Relaxed structures from a DFT study of W on Si's site near the interface of SiO2 on Si(001) (model 3)

They can include metastable forms and reference structures, such as a clean host or a free molecule. Learned potentials proposed many of the starting structures, and made any amorphous part.

A periodic cell (H12O138Si265W, charge +1, net moment 1 μB), relaxed in HSE06:
416
Lattice="10.8886 10.8886 0 -10.8886 10.8886 0 0.5359 0.1607 30.0152" pbc="T T T"
O -8.119 8.137 0.24
O 2.808 8.206 0.164
O -2.565 2.713 0.26
O -2.495 13.689 0.354
Si 1.646 7.127 0.619
Si 3.935 9.319 0.642
Si 4.402 14.996 0.645
Si -7.031 9.239 0.748
Si -9.61 12.144 0.72
Si 1.296 12.175 0.74
Si -6.499 15.107 0.688
Si 1.605 17.941 0.668
Si -1.446 3.778 0.833
Si -3.424 7.376 0.795
Si -1.74 9.115 0.764
Si 7.25 12.458 0.774
Si -3.427 18.278 0.806
Si -1.745 20.002 0.758
Si -3.551 12.564 0.864
Si -1.365 14.742 0.923
Si 2.813 5.476 1.908
Si 2.821 16.281 1.883
Si -2.555 5.515 1.993
Si -5.296 8.194 1.983
Si 0.089 8.226 1.995
Si 5.581 8.222 1.965
Si -8.081 10.923 2.018
Si 2.835 10.921 1.992
Si -2.544 16.447 2.028
Si 0.066 19.098 2.009
Si -2.581 10.853 2.122
Si 8.304 10.857 2.104
Si -5.232 13.699 2.066
Si 5.677 13.657 2.065
Si 0.062 2.625 2.172
Si 0.096 13.516 2.226
Si 1.493 4.096 3.332
Si -6.674 6.755 3.288
Si 4.227 6.801 3.303
Si -6.655 12.283 3.341
Si 4.232 12.278 3.343
Si -3.909 4.165 3.408
Si -1.168 6.795 3.39
Si -9.446 9.558 3.382
Si -4.049 9.58 3.43
Si 1.459 9.58 3.368
Si 6.848 9.581 3.421
Si 1.518 14.976 3.379
Si -3.9 15.071 3.419
Si -1.175 17.705 3.441
Si -1.246 12.174 3.539
Si 9.64 12.169 3.518
Si -5.324 5.47 4.74
Si -8.035 8.153 4.662
Si -2.603 8.173 4.702
Si 2.852 8.175 4.669
Si -8.031 13.638 4.705
Si 2.877 13.623 4.731
Si -5.33 16.373 4.743
Si -2.616 19.08 4.726
Si -2.591 2.744 4.764
Si 0.167 5.438 4.75
Si -5.356 10.942 4.783
Si 0.147 10.855 4.835
Si 5.538 10.94 4.779
Si -2.597 13.637 4.775
Si 0.173 16.328 4.767
Si 0.138 21.748 4.832
Si -1.206 4.082 6.104
Si -3.957 6.83 6.089
Si 1.523 6.819 6.077
Si -6.713 9.525 6.073
Si -1.255 9.501 6.121
Si 4.18 9.535 6.08
Si -9.383 12.271 6.098
Si -3.97 12.29 6.123
Si 1.507 12.268 6.11
Si 6.922 12.289 6.117
Si -6.675 14.992 6.085
Si -1.204 14.971 6.113
Si 4.223 14.988 6.099
Si -3.96 17.723 6.102
Si 1.526 17.706 6.091
Si -1.258 20.4 6.133
Si -2.587 5.447 7.433
Si 0.132 8.147 7.444
Si -5.327 8.192 7.443
Si -8.05 10.891 7.448
Si -2.589 16.338 7.438
Si 0.132 19.041 7.447
Si 0.141 2.723 7.471
Si 2.864 5.463 7.458
Si 5.556 8.195 7.451
Si -2.601 10.902 7.46
Si 2.841 10.891 7.458
Si 8.286 10.911 7.468
Si -5.325 13.644 7.463
Si 0.14 13.609 7.477
Si 5.575 13.64 7.469
Si 2.87 16.349 7.465
Si 1.507 4.086 8.809
Si -1.22 6.787 8.795
Si 4.219 6.825 8.828
Si 1.473 9.525 8.803
Si -3.977 9.554 8.811
Si 6.911 9.556 8.815
Si -6.688 12.266 8.784
Si -1.236 12.252 8.833
Si 4.204 12.268 8.79
Si 9.654 12.258 8.835
Si -3.943 14.988 8.812
Si 1.507 14.974 8.813
Si 6.951 14.989 8.816
Si -1.22 17.678 8.797
Si 4.225 17.715 8.828
Si 1.473 20.418 8.803
Si -2.601 8.154 10.118
Si -2.601 19.044 10.12
Si 0.138 5.428 10.158
Si 2.836 8.185 10.178
Si -5.343 10.936 10.155
Si 0.127 10.876 10.175
Si 5.545 10.935 10.161
Si -8.017 13.618 10.168
Si -2.602 13.623 10.191
Si 2.873 13.618 10.171
Si 8.291 13.626 10.197
Si -5.292 16.347 10.172
Si 0.137 16.318 10.158
Si 5.599 16.347 10.174
Si 2.839 19.077 10.175
Si 0.129 21.768 10.176
Si -1.212 4.092 11.541
Si -3.926 6.816 11.526
Si 1.5 6.773 11.518
Si -1.264 9.495 11.486
Si 9.626 9.498 11.486
Si -6.702 9.592 11.514
Si 4.186 9.588 11.517
Si -9.372 12.243 11.509
Si 1.516 12.24 11.508
Si -4.013 12.29 11.543
Si 6.877 12.29 11.545
Si -6.642 14.977 11.527
Si -1.216 14.978 11.537
Si 4.246 14.979 11.529
Si -3.926 17.703 11.524
Si 1.5 17.664 11.513
Si 0.168 2.706 12.848
Si 0.07 8.091 12.826
Si -5.316 8.222 12.801
Si 5.574 8.218 12.803
Si -2.675 10.841 12.799
Si 8.216 10.842 12.802
Si 0.165 13.593 12.845
Si 0.073 18.981 12.824
Si 2.91 5.447 12.884
Si -2.57 5.453 12.911
Si -8.041 10.926 12.938
Si 2.846 10.923 12.939
Si -2.57 16.341 12.909
Si 2.905 16.335 12.882
Si -5.33 13.665 12.981
Si 5.557 13.663 12.981
Si 1.434 9.437 14.121
Si -1.287 12.198 14.053
Si 9.601 12.202 14.056
Si 1.434 20.329 14.118
Si 1.562 4.047 14.21
Si 4.28 6.887 14.192
Si -4.008 9.523 14.234
Si 6.883 9.52 14.234
Si 1.556 14.935 14.208
Si 4.272 17.78 14.185
Si -1.23 6.79 14.314
Si -3.922 15.048 14.33
Si 6.965 15.046 14.327
Si -1.227 17.678 14.31
Si -6.693 12.298 14.368
Si 4.193 12.295 14.368
Si -0.009 10.748 15.377
Si 10.884 10.754 15.376
Si 2.819 8.172 15.51
Si -2.509 13.559 15.507
Si 8.376 13.561 15.512
Si 2.817 19.066 15.509
Si 0.215 5.386 15.56
Si -5.137 5.756 15.627
Si 5.764 5.759 15.643
Si -2.644 8.186 15.622
Si 8.254 8.185 15.621
Si 0.213 16.275 15.564
Si 3.038 2.971 15.747
Si -5.308 10.9 15.655
Si 5.579 10.895 15.652
Si 3.025 13.852 15.744
O 1.06 0.878 16.102
O 1.051 11.761 16.106
Si -0.779 3.648 16.751
Si -0.782 14.535 16.754
Si 4.201 15.514 16.837
Si 4.213 4.628 16.855
Si 1.787 6.555 16.861
Si -6.879 9.633 16.874
Si 4.013 9.625 16.876
Si -1.502 9.749 16.882
Si 9.393 9.752 16.877
Si -3.625 12.038 16.895
Si 7.259 12.032 16.895
Si 1.784 17.45 16.864
Si 0.817 2.015 17.227
O 2.331 2.609 17.236
Si -3.994 7.12 17.227
Si 6.921 7.123 17.243
Si 0.809 12.897 17.234
O 2.323 13.492 17.237
O 3.007 5.606 17.404
O -2.549 10.906 17.406
O 8.343 10.905 17.402
O 3.003 16.495 17.397
H -7.788 10.566 17.593
H 3.107 10.558 17.599
H -1.179 4.039 18.114
O -5.882 14.895 18.133
H -1.193 14.928 18.113
O 4.998 14.885 18.106
O 1.052 7.198 18.161
O -0.914 8.981 18.206
O -4.148 12.887 18.186
O 6.724 12.868 18.189
O 1.062 18.096 18.171
O -0.906 19.874 18.201
Si -5.517 8.527 18.372
Si 5.399 8.537 18.365
O 0.298 1.253 18.554
O 0.288 12.126 18.558
Si 6.286 14.275 18.848
O -3.35 4.425 18.853
O -1.349 6.425 18.915
Si -0.289 7.661 18.916
Si -4.585 14.286 18.863
O -3.341 15.333 18.885
O -1.331 17.321 18.933
Si -0.279 18.562 18.924
Si -2.92 5.989 19.072
Si -2.9 16.892 19.119
O -4.895 9.789 19.242
O 6.005 9.816 19.221
O -6.142 7.508 19.507
O 4.813 7.51 19.514
Si 0.024 1.246 20.139
Si 0.012 12.101 20.142
O 0.149 8.096 20.41
O -5.041 13.987 20.368
O 5.807 13.999 20.35
O 0.148 19.015 20.416
O -1.574 12.022 20.52
O 9.326 12.08 20.51
O 0.67 2.598 20.709
O -3.204 6.267 20.659
Si -5.235 10.362 20.722
Si 5.654 10.402 20.694
O 0.688 10.742 20.726
O -10.203 10.771 20.727
O 4.648 11.661 20.713
O 0.631 13.46 20.721
O -3.143 17.157 20.718
O -6.205 11.648 20.756
O -7.622 13.814 21.007
O 3.224 13.822 20.999
Si -6.342 7.639 21.112
Si 4.606 7.663 21.116
Si -6.159 13.199 21.217
Si 4.689 13.205 21.195
Si 0.051 9.395 21.363
O -3.85 10.824 21.394
O 7.028 10.912 21.351
O 1.566 15.823 21.425
Si 0.027 20.321 21.357
O 1.629 4.935 21.468
O 3.092 7.219 21.452
O -5.982 9.167 21.532
O 4.93 9.202 21.516
O 3.026 18.12 21.466
Si 1.806 3.312 21.59
O -1.526 9.655 21.638
O 9.334 9.701 21.595
Si -2.292 11.076 21.63
Si 8.589 11.135 21.61
Si 1.763 14.205 21.583
O -5.379 6.652 21.946
O 5.574 6.711 21.978
Si -3.9 6.036 22.101
Si -3.843 16.98 22.171
Si 2.42 6.047 22.331
Si 2.309 16.948 22.315
O -3.949 4.486 22.572
O 5.177 13.363 22.733
O -3.92 15.431 22.661
O 0.806 9.116 22.755
O -5.662 13.374 22.751
O 0.751 20.053 22.766
O 1.579 2.767 23.089
O 3.578 5.229 23.112
O -2.127 11.756 23.082
O 8.756 11.806 23.062
O 1.534 13.685 23.091
O 3.452 16.135 23.12
O -3.146 6.839 23.287
O -3.106 17.813 23.35
O 1.326 17.591 23.417
O 1.514 6.704 23.486
Si -4.686 14.348 23.597
Si 6.173 14.337 23.557
H 2.011 3.203 23.827
H 1.985 14.108 23.824
Si 0.707 8.021 23.931
Si 0.665 18.963 23.945
O -0.805 7.553 24.13
O -0.851 18.653 24.33
O -3.673 13.399 24.427
O 7.188 13.418 24.406
Si -2.772 12.067 24.511
Si 8.082 12.077 24.492
Si -2.241 7.068 24.592
O 5.322 15.203 24.632
Si 3.919 15.985 24.642
Si 3.958 5.092 24.664
O -5.553 15.151 24.706
Si -2.294 18.099 24.715
O 7.18 10.791 24.925
O -3.671 10.782 25.011
O 1.406 19.534 25.246
O 2.728 4.229 25.295
O 1.248 8.644 25.302
O 2.744 15.097 25.326
O 4.079 17.436 25.325
O 4.121 6.531 25.36
O -2.135 5.72 25.489
O -2.849 8.268 25.508
O -1.565 12.326 25.548
O 9.289 12.333 25.535
O -2.152 16.704 25.543
O 7.914 8.344 25.661
O -5.388 8.781 25.743
O 5.41 8.852 25.728
Si -3.903 9.414 25.834
H 2.783 10.59 25.827
Si 6.867 9.552 25.924
H -8.052 10.632 25.883
O 0.714 2.726 26.141
O 0.745 13.6 26.183
Si -6.338 7.629 26.421
Si 4.534 7.675 26.427
Si -8.734 9.448 26.421
Si 2.099 9.439 26.422
Si 1.966 3.633 26.583
Si 2.028 14.471 26.627
Si -0.754 2.227 26.652
Si -0.736 13.136 26.666
O -1.55 3.589 27.046
Si -1.934 5.165 26.997
O -7.612 8.418 27.026
O 3.2 8.381 27.01
O -1.558 14.495 27.016
Si -1.933 16.079 27.016
O 3.035 2.71 27.372
O -3.739 9.873 27.439
O 6.913 10.181 27.425
O 3.1 13.515 27.359
O 5.28 15.028 27.429
O 1.565 4.861 27.535
O -5.676 15.162 27.462
O -5.517 6.82 27.562
O 5.396 6.921 27.587
O 1.095 9.975 27.579
O 1.62 15.692 27.591
O 1.104 20.823 27.554
O -0.762 6.044 27.721
O -0.726 16.902 27.742
O -3.313 5.376 27.799
O 5.352 12.326 27.761
O -5.626 12.489 27.831
O -3.314 16.263 27.831
O -0.513 1.166 27.859
O -0.545 12.084 27.891
Si 4.554 13.701 28.03
Si -6.448 13.89 28.076
Si 6.003 16.317 28.11
Si -4.879 16.42 28.142
W -4.671 11.063 28.476
Si 6.148 11.117 28.501
Si 0.541 5.561 28.564
Si 11.028 10.743 28.57
Si 0.136 10.782 28.595
Si 0.58 16.424 28.578
O 9.924 9.725 29.19
O -0.981 9.764 29.203
O 1.356 6.735 29.316
O -5.952 10.063 29.29
O 5.106 10.19 29.325
O 1.37 17.624 29.31
H -3.188 7.298 29.38
O -3.455 12.039 29.39
H -3.16 18.171 29.391
O 7.211 11.823 29.485
O 0.021 4.459 29.614
O 4.401 14.007 29.613
H 2.385 2.311 29.733
O 5.779 5.42 29.748
O -6.589 14.161 29.652
O 0.077 15.359 29.669
O 5.766 16.23 29.715
H 2.366 13.264 29.76
O -9.936 11.202 29.887
O 0.937 11.248 29.913

A periodic cell (H12O138Si265W), relaxed in HSE06:
416
Lattice="10.8886 10.8886 0 -10.8886 10.8886 0 0.5359 0.1607 30.0152" pbc="T T T"
O 2.804 8.224 0.173
O -2.558 2.709 0.273
O 2.749 18.984 0.275
O -2.489 13.743 0.356
Si 1.64 7.149 0.637
Si -7.007 9.21 0.646
Si 4.301 4.349 0.721
Si -1.756 9.126 0.743
Si 3.932 9.331 0.655
Si -9.588 12.092 0.709
Si 1.297 12.186 0.743
Si -3.573 12.573 0.68
Si 4.406 14.977 0.652
Si 1.588 17.915 0.682
Si -1.43 3.771 0.836
Si -3.419 7.369 0.778
Si 7.259 12.453 0.784
Si -3.442 18.282 0.815
Si -1.755 19.991 0.766
Si -1.358 14.767 0.928
Si -5.301 8.191 1.938
Si -5.283 13.679 1.926
Si 2.816 16.259 1.887
Si -2.544 5.515 1.984
Si 2.808 5.579 2.006
Si 0.068 8.249 1.988
Si 5.58 8.243 1.984
Si -8.046 10.875 1.976
Si -2.643 10.884 2.033
Si 2.833 10.936 2
Si -2.559 16.453 2.031
Si 0.052 19.083 2.016
Si 0.109 2.628 2.146
Si 8.322 10.86 2.111
Si 5.685 13.651 2.076
Si 0.083 13.516 2.228
Si 1.499 4.113 3.344
Si -6.664 6.751 3.265
Si -6.655 12.281 3.284
Si -3.961 15.045 3.342
Si -3.897 4.168 3.405
Si -1.168 6.802 3.386
Si 4.231 6.866 3.368
Si -9.432 9.547 3.358
Si -4.057 9.585 3.381
Si 1.446 9.594 3.367
Si 6.856 9.598 3.43
Si 4.234 12.282 3.355
Si 1.512 14.965 3.383
Si -1.194 17.705 3.45
Si -1.294 12.165 3.492
Si 9.675 12.18 3.503
Si -8.033 8.141 4.645
Si -5.324 5.471 4.729
Si -2.614 8.187 4.678
Si 2.84 8.221 4.704
Si -5.362 10.945 4.743
Si -8.016 13.632 4.682
Si -2.634 13.641 4.727
Si 2.873 13.623 4.739
Si -5.326 16.367 4.73
Si -2.619 19.085 4.735
Si -2.573 2.747 4.754
Si 0.163 5.448 4.754
Si -10.732 10.854 4.815
Si 0.114 10.871 4.811
Si 5.541 10.949 4.789
Si 0.164 16.325 4.763
Si -6.713 9.528 6.047
Si -1.205 4.089 6.105
Si -3.959 6.839 6.074
Si 1.519 6.829 6.082
Si -1.266 9.504 6.108
Si 4.178 9.561 6.104
Si -9.374 12.273 6.083
Si -3.982 12.288 6.097
Si 1.487 12.269 6.1
Si 6.935 12.299 6.114
Si -6.677 14.991 6.073
Si -1.232 14.964 6.085
Si 4.225 14.992 6.096
Si -3.963 17.717 6.098
Si 1.525 17.703 6.081
Si -1.25 20.408 6.126
Si -2.592 5.456 7.426
Si -5.331 8.198 7.429
Si 0.122 8.156 7.44
Si 5.553 8.193 7.449
Si -8.046 10.89 7.435
Si -2.612 10.908 7.444
Si -2.591 16.336 7.432
Si 0.135 19.042 7.44
Si 0.146 2.724 7.461
Si 2.864 5.464 7.45
Si 2.827 10.909 7.465
Si 8.291 10.914 7.463
Si -5.327 13.642 7.45
Si 0.121 13.614 7.461
Si 5.579 13.647 7.465
Si 2.867 16.35 7.46
Si 1.507 4.088 8.803
Si -1.225 6.793 8.792
Si 4.215 6.825 8.826
Si 1.466 9.529 8.802
Si -3.982 9.558 8.801
Si 6.912 9.557 8.807
Si -6.688 12.267 8.776
Si -1.246 12.253 8.823
Si 4.201 12.28 8.788
Si 9.658 12.263 8.83
Si -3.947 14.986 8.805
Si 1.497 14.975 8.8
Si 6.95 14.997 8.813
Si -1.22 17.679 8.789
Si 4.222 17.721 8.819
Si 1.476 20.421 8.794
Si -2.607 8.16 10.114
Si -2.601 19.045 10.113
Si 0.135 5.432 10.153
Si 2.831 8.187 10.175
Si -5.345 10.938 10.151
Si 0.119 10.881 10.172
Si 5.542 10.937 10.153
Si -8.017 13.619 10.162
Si -2.607 13.624 10.187
Si 2.865 13.627 10.166
Si 8.291 13.63 10.191
Si -5.294 16.346 10.168
Si 0.134 16.32 10.153
Si 5.595 16.354 10.17
Si 2.838 19.08 10.17
Si 0.13 21.77 10.17
Si -1.214 4.096 11.538
Si -3.929 6.821 11.524
Si 1.496 6.776 11.516
Si 6.961 6.815 11.519
Si -1.269 9.499 11.485
Si 9.625 9.499 11.48
Si -6.704 9.595 11.511
Si 4.184 9.59 11.512
Si -9.372 12.245 11.505
Si 1.512 12.244 11.503
Si -4.016 12.291 11.542
Si 6.875 12.292 11.538
Si -6.645 14.978 11.525
Si -1.219 14.98 11.532
Si 4.241 14.985 11.525
Si 1.499 17.666 11.51
Si 0.167 2.708 12.845
Si 0.067 8.095 12.826
Si -5.319 8.225 12.801
Si 5.572 8.219 12.799
Si -2.677 10.844 12.801
Si 8.214 10.843 12.796
Si 0.162 13.596 12.842
Si 0.07 18.983 12.822
Si 2.907 5.447 12.883
Si -2.572 5.457 12.908
Si -8.042 10.928 12.936
Si 2.843 10.925 12.934
Si -2.573 16.342 12.907
Si 2.904 16.34 12.882
Si -5.333 13.666 12.981
Si 5.553 13.666 12.976
Si 1.431 9.442 14.121
Si -1.288 12.201 14.055
Si 9.6 12.202 14.051
Si 1.433 20.33 14.116
Si 1.56 4.048 14.21
Si 4.278 6.888 14.191
Si -4.011 9.525 14.236
Si 6.882 9.52 14.232
Si 1.555 14.936 14.206
Si 4.272 17.782 14.187
Si -1.233 6.793 14.314
Si -3.925 15.05 14.33
Si 6.962 15.048 14.324
Si -1.231 17.679 14.309
Si -6.697 12.299 14.37
Si 4.19 12.297 14.366
Si -0.012 10.75 15.382
Si 10.881 10.753 15.374
Si 2.818 8.175 15.508
Si -2.513 13.561 15.509
Si 8.375 13.561 15.506
Si 2.814 19.066 15.51
Si 0.212 5.387 15.561
Si -5.137 5.757 15.63
Si 5.76 5.76 15.645
Si -2.648 8.186 15.624
Si 8.248 8.184 15.623
Si 0.211 16.274 15.56
Si 3.032 2.97 15.75
Si -5.313 10.9 15.659
Si 5.577 10.896 15.65
Si 3.022 13.853 15.746
O 1.054 0.876 16.103
O 1.042 11.757 16.127
Si -0.783 3.648 16.75
Si -0.786 14.538 16.754
Si 4.201 15.514 16.84
Si 4.209 4.627 16.856
Si 1.785 6.559 16.861
Si -6.882 9.63 16.88
Si 4.013 9.626 16.877
Si -1.507 9.749 16.881
Si 9.39 9.751 16.877
Si -3.63 12.04 16.899
Si 7.259 12.034 16.891
Si 1.781 17.448 16.86
Si 0.81 2.012 17.231
O 2.325 2.607 17.239
Si -3.992 7.121 17.235
Si 0.804 12.901 17.247
O 2.319 13.496 17.238
Si 6.915 7.122 17.251
O 3.004 5.607 17.404
O -2.551 10.909 17.408
O 8.34 10.906 17.4
O 3.002 16.495 17.396
H -7.792 10.563 17.598
H 3.105 10.561 17.595
H -1.188 4.038 18.111
O -5.886 14.895 18.134
H -1.198 14.938 18.11
O 4.999 14.888 18.111
O 1.053 7.206 18.161
O -0.915 8.984 18.205
O -4.152 12.888 18.191
O 6.729 12.876 18.183
O 1.054 18.089 18.165
O -0.91 19.872 18.2
Si -5.516 8.526 18.377
Si 5.392 8.537 18.374
O 0.288 1.246 18.555
O 0.284 12.149 18.58
O -3.349 4.432 18.861
O -1.344 6.429 18.916
Si -0.287 7.667 18.919
Si -4.591 14.287 18.869
Si 6.29 14.279 18.851
O -3.345 15.332 18.888
O -1.338 17.323 18.942
Si -0.282 18.56 18.924
Si -2.914 5.994 19.088
Si -2.906 16.89 19.133
O -4.899 9.795 19.239
O 6.001 9.815 19.229
O -6.125 7.504 19.517
O 4.802 7.512 19.521
Si 0.024 1.239 20.143
Si 0.018 12.112 20.168
O 0.151 8.105 20.411
O -5.048 13.994 20.374
O 5.818 13.995 20.352
O 0.157 19.011 20.412
O 9.329 12.074 20.526
O -1.565 12.038 20.556
O 0.674 2.593 20.699
O -3.181 6.269 20.677
Si -5.231 10.368 20.723
Si 5.657 10.396 20.707
O 0.693 10.745 20.734
O -10.2 10.765 20.73
O 4.657 11.66 20.728
O 0.648 13.464 20.749
O -3.147 17.144 20.733
O -6.203 11.653 20.756
O -7.624 13.81 21.023
O 3.241 13.826 21.009
Si -6.321 7.64 21.124
Si 4.599 7.658 21.125
Si -6.158 13.2 21.23
Si 4.704 13.206 21.207
Si 0.053 9.399 21.372
O -3.844 10.831 21.383
O 7.034 10.9 21.36
Si 0.033 20.312 21.361
O 1.624 4.935 21.452
O 3.083 7.222 21.463
O -5.976 9.174 21.533
O 4.931 9.196 21.526
O 1.583 15.825 21.461
O 3.049 18.112 21.475
Si 1.8 3.313 21.592
O -1.524 9.66 21.643
O 9.338 9.687 21.593
Si 8.594 11.121 21.623
Si 1.785 14.207 21.609
Si -2.291 11.081 21.656
O -5.349 6.667 21.961
O 5.566 6.697 21.979
Si -3.87 6.05 22.128
Si -3.852 16.968 22.187
Si 2.402 6.045 22.332
Si 2.342 16.948 22.343
O -3.928 4.496 22.589
O 5.203 13.366 22.74
O -3.925 15.42 22.681
O 0.808 9.115 22.761
O -5.657 13.367 22.761
O 0.756 20.04 22.768
O 1.55 2.776 23.088
O 3.56 5.222 23.108
O -2.151 11.742 23.113
O 8.766 11.776 23.081
O 1.573 13.675 23.114
O 3.491 16.133 23.133
O -3.114 6.853 23.31
O -3.125 17.808 23.366
O 1.471 6.691 23.472
O 1.377 17.602 23.452
Si -4.685 14.334 23.624
Si 6.197 14.338 23.57
H 1.978 3.206 23.834
Si 0.71 8.029 23.947
H 2.008 14.109 23.852
Si 0.673 18.961 23.96
O -0.808 7.615 24.2
O -0.844 18.607 24.299
O 7.211 13.407 24.407
Si 8.092 12.059 24.511
O -3.676 13.387 24.454
Si -2.246 7.102 24.644
Si -2.777 12.049 24.557
Si 3.94 5.075 24.66
O -5.566 15.144 24.718
O 5.348 15.192 24.65
Si 3.952 15.988 24.662
Si -2.287 18.082 24.722
O 7.179 10.779 24.946
O -3.655 10.77 25.073
O 2.708 4.212 25.279
O 4.099 6.518 25.348
O 1.322 8.64 25.292
O 2.77 15.102 25.336
O 4.123 17.437 25.334
O 1.364 19.566 25.267
O -2.118 5.729 25.505
O -1.537 12.329 25.548
O -2.882 8.264 25.574
O 9.298 12.314 25.554
O -2.158 16.689 25.552
O 7.956 8.347 25.668
O 5.444 8.797 25.749
O -5.395 8.796 25.81
Si 6.885 9.531 25.942
H -8.034 10.607 25.931
H 2.862 10.566 25.852
Si -3.909 9.437 25.963
O 0.733 2.688 26.158
O 0.767 13.606 26.173
Si 4.553 7.623 26.439
Si 2.155 9.421 26.435
Si -6.331 7.63 26.457
Si -8.737 9.432 26.456
Si 1.989 3.6 26.588
Si 2.049 14.467 26.633
Si -0.742 2.213 26.669
Si -0.71 13.129 26.67
O -1.531 3.584 27.044
Si -1.914 5.163 27.009
O -7.656 8.352 27.033
O 3.236 8.351 27.036
O -1.526 14.49 27.023
Si -1.914 16.066 27.026
O -7.801 13.577 27.339
O 6.924 10.161 27.442
O 3.12 13.505 27.358
O 5.304 15.011 27.44
O 1.582 4.832 27.535
O -3.732 9.871 27.541
O -5.519 6.798 27.591
O 5.398 6.817 27.569
O 1.145 9.963 27.579
O -5.566 15.013 27.582
O 1.647 15.683 27.605
O 1.104 20.815 27.591
O -0.734 6.033 27.73
O -0.698 16.899 27.723
O -3.295 5.363 27.812
O 5.369 12.312 27.759
O 10.371 12.043 27.883
O -0.48 12.078 27.885
O -3.274 16.258 27.868
Si 4.572 13.687 28.034
Si 6.02 16.305 28.125
Si -4.844 16.35 28.183
Si -6.546 13.922 28.281
Si 6.16 11.107 28.511
Si 0.569 5.54 28.569
Si 11.009 10.724 28.596
Si 0.176 10.768 28.59
W -4.689 11.064 28.61
Si 0.596 16.424 28.576
O -5.845 12.523 28.661
O -0.93 9.738 29.185
O 9.893 9.701 29.189
O -6.017 9.895 29.157
O -3.31 12.167 29.159
O 1.387 6.706 29.334
O 5.113 10.191 29.337
O 1.369 17.63 29.308
H -3.169 7.264 29.368
H -3.182 18.2 29.399
O 7.22 11.819 29.494
H 2.409 2.158 29.648
O 0.03 4.439 29.61
O 4.418 13.982 29.619
O 3.873 3.731 29.661
O 0.096 15.374 29.68
O 5.784 16.205 29.731
O 5.82 5.452 29.796
H 2.363 13.284 29.768
O -10.002 11.164 29.948
O 0.971 11.237 29.913
